Calculated properties

compound & symmetry & case & functional & result \\
\hline
Ca2IrO4 & I4/mmm & - & BEEF-vdW & formation energy -2.0 eV/atom \\
spinel ZnGa2O4 & Fd-3m & +0.8% uniaxial strain along [001] & DFT (r2SCAN) & cell volume per atom 10 Å³ per atom \\